Q: What does PBEsol on r2SCAN+rVV10 geometries give for a shorted capacitor of wurtzite Ga0.67Sc0.33N (0001) between C-ended TaC(111) electrodes (8 cation planes thick, ordered alloy with zigzag chains of the rarer cation, rock-salt TaC strained to fit the film, abrupt single-domain model) (remark: not checked against measurements)?
A: The electric field across the film thickness (negative when opposing the polarisation) is 1.6 MV/cm.

Task: estimate the PBEsol on r2SCAN+rVV10 geometries result for a shorted capacitor of polar (Pca21) Hf0.5Zr0.5O2 (001) between W(110) electrodes (8 cation planes thick, ordered alloy, bcc W strained to fit the film, abrupt single-domain model, polarization counted from cubic fluorite, with 1/2 F added for each outermost cation at its top interface, polarized toward the top interface) (remark: not checked against measurements).
Answer: electric field across the film thickness (negative when opposing the polarisation) 3.0 MV/cm

Q: What does TASK on r2SCAN+rVV10 geometries give for a shorted FeCAP made of (001)-oriented Pca21 Hf0.5Zr0.5O2 and (111)-oriented, titanium-terminated TiN electrodes (8 cation planes thick, ordered alloy, rock-salt TiN strained to fit the film, abrupt single-domain model, polarization counted from cubic fluorite, with 1/2 O removed and 1/2 N added for each outermost cation at its top interface, polarized toward the top interface) (remark: not checked against measurements; the film became distorted at an interface)?
A: The electric field across the film thickness (negative when opposing the polarisation) is -2.7 MV/cm.

Task: estimate the r2SCAN+rVV10 result for a shorted capacitor of tetragonal (P4mm) BaTiO3 (001) between Pt(001) electrodes (17 cation planes thick, ending in TiO2, fcc Pt strained to fit the film, abrupt single-domain model, with Al in place of all the outermost cations at its top interface, polarized toward the top interface) (remark: not checked against measurements; carriers spilled into the film in r2SCAN+rVV10, so barriers and fields reflect a pinned band edge, not the interface).
Answer: electric field across the film thickness (negative when opposing the polarisation) -1.8 MV/cm

Task: estimate the r2SCAN+rVV10 result for a zero-bias MIM junction of FE Hf0.5Zr0.5O2(001) (Pca2_1) with Au(111) on both sides (8 cation planes thick, ordered alloy, fcc Au strained to fit the film, abrupt single-domain model, polarization counted from cubic fluorite) (remark: not checked against measurements; an electrode reconstructed).
Answer: electric field across the film thickness (negative when opposing the polarisation) 0.7 MV/cm

Task: estimate the PBEsol on r2SCAN+rVV10 geometries result for a zero-bias MIM junction of FE Hf0.5Zr0.5O2(001) (Pca2_1) with Mo(110) on both sides (8 cation planes thick, ordered alloy, bcc Mo strained to fit the film, abrupt single-domain model, polarization counted from cubic fluorite, with Nb in place of the metal of the electrode's first plane at its top interface, polarized toward the top interface) (remark: not checked against measurements).
Answer: electric field across the film thickness (negative when opposing the polarisation) -1.8 MV/cm

Task: estimate the PBEsol on r2SCAN+rVV10 geometries result for a metal-ferroelectric-metal stack of (111)-oriented Pca2_1 Hf0.5Zr0.5O2 and Ir(111) electrodes at zero bias (6 cation planes thick, ordered alloy, fcc Ir strained to fit the film, abrupt single-domain model, polarization counted from cubic fluorite, with 1/2 H added for each outermost cation at its top interface, polarized toward the top interface) (remark: not checked against measurements).
Answer: electric field across the film thickness (negative when opposing the polarisation) -0.6 MV/cm

Q: What does RPBE on r2SCAN+rVV10 geometries give for a shorted capacitor of wurtzite Al0.67Sc0.33N (0001) between Mo(110) electrodes (8 cation planes thick, ordered alloy with zigzag chains of the rarer cation, bcc Mo strained to fit the film, abrupt single-domain model, with Nb in place of the metal of the electrode's first plane at its top interface, polarized toward the top interface) (remark: not checked against measurements)?
A: The electric field across the film thickness (negative when opposing the polarisation) is 1.7 MV/cm.

Q: What does RPBE on r2SCAN+rVV10 geometries give for a zero-bias MIM junction of FE ZrO2(001) (Pca2_1) with Ag(111) on both sides (8 cation planes thick, fcc Ag strained to fit the film, abrupt single-domain model, polarization counted from cubic fluorite) (remark: not checked against measurements; the electrode is strained by up to 5.3%)?
A: The electric field across the film thickness (negative when opposing the polarisation) is -0.2 MV/cm.

Task: estimate the PBEsol in Quantum ESPRESSO on r2SCAN+rVV10 geometries result for a shorted FeCAP made of (001)-oriented Pca21 ZrO2 and (0001)-oriented, molybdenum-terminated MoN electrodes (8 cation planes thick, NiAs-type MoN strained to fit the film, abrupt single-domain model, polarization counted from cubic fluorite) (remark: not checked against measurements; the electrode is strained by up to 7.6%).
Answer: electric field across the film thickness (negative when opposing the polarisation) 5.0 MV/cm

Task: estimate the TASK on r2SCAN+rVV10 geometries result for a shorted FeCAP made of (001)-oriented Pca21 Hf0.5Zr0.5O2 and (100)-oriented, oxygen-terminated IrO2 electrodes (8 cation planes thick, ordered alloy, rutile IrO2 strained to fit the film, abrupt single-domain model, polarization counted from cubic fluorite, with 1/2 O added for each outermost cation at its top interface, polarized toward the top interface) (remark: not checked against measurements; an electrode reconstructed).
Answer: electric field across the film thickness (negative when opposing the polarisation) 4.4 MV/cm

Q: What does RPBE on r2SCAN+rVV10 geometries give for WZ ZnO(0001) between Mo-terminated MoN(0001) plates with no voltage across them (8 cation planes thick, NiAs-type MoN strained to fit the film, single domain) (remark: not checked against measurements; an interface reacted; a band edge is near the Fermi level in r2SCAN+rVV10, so carriers may spill into the film)?
A: The electric field across the film thickness (negative when opposing the polarisation) is -1.5 MV/cm.